Crystal  Space group  Case  Theory  Remark  Result
HfNb$_3$Si$_4$  Pmmm  at 12 GPa  DFT-PBEsol  -  first-shell Si bond distance (max.) 2.939 Å; ΔV/V -6.301 %
FeS$_2$Se$_2$Ti$_2$  C2/m  -  GFN1-xTB (tight binding)  doubtful: it relaxed to a cell whose proportions differ from the given one's by over 8%  average volume per atom 16.1 Å3/atom
CoO$_8$TlW$_2$  P1  -  PBE+U  -  average volume per atom 18.3 Å3/atom
Ag$_2$AuSn  Pmm2  -1.6% biaxial strain in the (010) plane  DFT-PBEsol  -  a 2.967 Å; lattice constant b 9.518 Å; lattice parameter c 5.250 Å; crystallographic density D$_x$ 11.90 g/cm^3; ⟨d$_{NN}$⟩ 2.866 Å; minimum distance from Au to its nearest neighbors 2.838 Å
Co2HfSi2  I4/mmm  +1.6% biaxial strain in the (001) plane  MACE-MPA-0 (machine-learned potential)  -  ΔE vs. the undeformed cell 5.276 meV atom⁻¹; mean in-plane normal stress in the tension-positive convention 3.865 GPa
NaGeVO5  C2/c  -  PBE+U  -  ΔE$_f$ -2.21 eV atom⁻¹
NaScCrO4  P21  -  PBE+U  -  a 3.062 Å; lattice constant b 9.300 Å; lattice parameter c 10.87 Å; lattice angle β of the conventional cell 90.80 °
NiRuSi$_4$  R$\bar{3}$m  at 2 GPa  SevenNet-0 (machine-learned potential)  -  average volume per atom 14.1 Å3/atom
MgSnSi2O7  C2  +1.12% shear strain between [001] and [010]  DFT-PBE  -  ΔE vs. the undeformed cell 0.444 meV atom⁻¹; stress in shear 1.094 GPa
HfSSe  P$\bar{3}$m1  at 8 GPa  r2SCAN+rVV10  -  average volume per atom 20.6 Å3/atom
Ge$_2$Sc$_2$Te$_5$  P$\bar{3}$m1  P-3m1 order with 43% unlike pairs  rev-vdW-DF2  -  average volume per atom 28.7 Å3/atom
B$_3$InP$_4$  P$\bar{4}$m2  -  DFT-PBEsol  -  Debye temperature (elastic) 621.5 K